compound; symmetry; system; theory; remark; surface energy per unit area [J/m^2]
Re2Ta3; I4/mmm, tetragonal; (001) face; r²SCAN; -; 3.6
GaMnNi2; Fm-3m, cubic; (111) face; r²SCAN; -; 1.9
VLiSiO4; Pnma, orthorhombic; (121) face; r²SCAN; -; 1.2
BeBaH4; Pnma, orthorhombic; (211) face; r²SCAN; -; 0.5
HgIrHf2; P4/nmm, tetragonal; (001) face; r²SCAN; -; 0.8
AlBeNd3S7; P63, hexagonal; (10-12) face; r²SCAN; may be polar; 0.6
TcScC2; R3m, rhombohedral; (01-12) face; r²SCAN; -; 2.4
ordered Hf1.5Ti0.5Po; Pmma, orthorhombic; (001) face; r2SCAN+D4; -; 0.2